At the r2SCAN level, wurtzite AlN with Lu on 16.7% of the cation sites ((0001) film at +2% biaxial strain, one quasi-random Al40Lu8N48 cell) (remark: not checked against measurements) shows a clamped static relative permittivity perpendicular to the c axis of 8.97 and an ε33^S (static) of 11.51.